C, nanosheet, -0.8% biaxial strain in its plane by WC (remark: doubtful) → electron work function 4.22 eV
Tl2AgTiF6 [#225], +0.5% biaxial strain in the (001) plane by PET-OMat-S (machine-learned potential) → total energy per atom referenced to zero strain 0.130 meV atom⁻¹, average of the two in-plane principal stresses (tension taken as positive) 0.220 GPa
AlScO3 [#221] by vdW-DF → m_h* (harmonic average over directions) 0.674 m_e
FePtNi6 [#225], -4.5% uniaxial strain along [111] by DFT-LDA → electronic density of states near the Fermi level (within about 0.2 eV) 1.173 states/eV per atom, degree of spin polarisation around E_F -61.19 %, maximum atom-resolved spin moment 2.869 Bohr magnetons